DFT results

Calculations on K2Co2(SO4)3 (P212121) with r2SCAN+U yield a hole effective mass along b of 18 m_e.
With r2SCAN+U, we obtain for LiMnCr2F8 (Cmm2) an effective mass of holes in the c direction of 15 m_e.
Calculations on PbVF7 (P-1) with r2SCAN+rVV10 yield a hole effective mass at 6° from the a axis of 3.0 m_e, a hole effective mass m_h* at 4° from the b* axis of 5.5 m_e and an effective mass of holes at 14° to the ab-plane normal of 15 m_e.
With r2SCAN+rVV10, we obtain for C11H18O3 (P21) an effective hole mass along a direction tilted 14° from the c axis of 5.6 m_e, a hole effective mass at 14° from the normal to the bc plane of 7.7 m_e and a hole effective mass along b of 8.4 m_e.
With r2SCAN+U, we obtain for Sr2TiVO6 (C2/m) a hole effective mass at 3° from the a axis of 1.8 m_e, a hole effective mass along b of 6.0 m_e and an effective mass of holes at 3° to the ab-plane normal of 17 m_e.
With r2SCAN+rVV10, we obtain for Ba4CaTe5 (R-3m) a valence-band hole effective mass within the ab plane of 0.91 m_e and an effective mass of holes in the c direction of 0.82 m_e.
With r²SCAN, we obtain for Ba2Cu3O6 (P2/m) an effective hole mass along a direction tilted 10° from the c axis of 1.8 m_e and a hole effective mass at 10° from the normal to the bc plane of 6.5 m_e.
With r2SCAN+rVV10, we obtain for C12H8CuN2O4 (Cc) a m_h* along a of 20 m_e.
Calculations on CuF (I41/amd) with r²SCAN yield a valence-band hole effective mass within the ab plane of 8.7 m_e and an effective mass of holes in the c direction of 1.8 m_e.
Calculations on C2H6Cd (P21/c) with r2SCAN+rVV10 yield a hole effective mass at 4° from [101] of 1.1 m_e, a hole effective mass along b of 1.5 m_e and a hole effective mass at 13° from [10−1] of 4.4 m_e.
With r2SCAN+U, we obtain for K2FeF5·H2O (C2/c) a hole effective mass at 2° from the a axis of 22 m_e and a hole effective mass along b of 34 m_e.
With r²SCAN, we obtain for K4B10O15(OH)4 (C2/c) a hole effective mass along b of 19 m_e.
With r²SCAN, we obtain for Be2SnGeP4 (I-4) a valence-band hole effective mass within the ab plane of 0.32 m_e and an effective mass of holes in the c direction of 0.40 m_e.
Calculations on CaHg2TeO6 (R-3) with r²SCAN yield a valence-band hole effective mass within the ab plane of 2.0 m_e and an effective mass of holes in the c direction of 4.2 m_e.
Calculations on AgNi3(HPO4)2(PO4) (C2/c) with r2SCAN+U yield a hole effective mass at 14° from the a axis of 8.6 m_e and an effective mass of holes at 14° to the ab-plane normal of 11 m_e.
Calculations on LuAgSe2 (P212121) with r²SCAN yield a hole effective mass along b of 0.45 m_e, an effective mass of holes in the c direction of 0.63 m_e and a m_h* along a of 0.97 m_e.
With r2SCAN+rVV10, we obtain for K2CeCuCl8 (P-1) an effective hole mass along a direction tilted 2° from the c axis of 5.1 m_e.
With r2SCAN+rVV10, we obtain for Rb3UPu2Te6 (C2/m) a m_h* along a of 1.9 m_e, a hole effective mass along b of 2.9 m_e and an effective mass of holes along c* of 37 m_e.
Calculations on Al2(SeO4)3 (R-3) with r²SCAN yield a valence-band hole effective mass within the ab plane of 15 m_e and an effective mass of holes in the c direction of 8.6 m_e.
With r2SCAN+rVV10, we obtain for SrMgBiF (P4/nmm) a valence-band hole effective mass within the ab plane of 0.32 m_e and an effective mass of holes in the c direction of 31 m_e.
With r2SCAN+U, we obtain for Ag3CoF6 (P21/c) a hole effective mass at 15° from [101] of 10 m_e, a hole effective mass at 16° from [10−1] of 16 m_e and a hole effective mass along b of 17 m_e.
With r²SCAN, we obtain for SrMgAmRuO6 (Pc) an effective hole mass along a direction tilted 12° from the c axis of 2.6 m_e, a hole effective mass along b of 4.0 m_e and a hole effective mass at 12° from the normal to the bc plane of 4.2 m_e.
With r2SCAN+rVV10, we obtain for K2HfBr4Cl2 (C2/m) a hole effective mass along b of 0.75 m_e, an effective mass of holes in the c direction of 1.2 m_e and a hole effective mass perpendicular to the bc plane of 40 m_e.
With r2SCAN+rVV10, we obtain for C20H10O4 (P-1) an effective mass of holes at 19° to the b-axis of 3.3 m_e, a hole effective mass at 20° from the normal to the bc plane of 9.4 m_e and an effective mass of holes at 14° to the ab-plane normal of 18 m_e.